Calculated properties

MgCu2SiTeSe3 (No. 31)
functional: r2SCAN+rVV10
ρ: 4.90 g cm⁻³
energy relative to the most stable decomposition products: 57 meV per atom
cohesive energy: 3.73 eV per atom

NaTl-type LiZn (Fd-3m)
functional: GGA-PBEsol
bulk modulus B_0: 48 GPa

HfSc2N2 (No. 166), spin-paired calculation
functional: r²SCAN
formation energy: -1.67 eV per atom

Ti3Se4 (No. 176), (11-20) slab, slab: large
functional: r²SCAN
OH adsorption energy (r2SCAN): -1.83 eV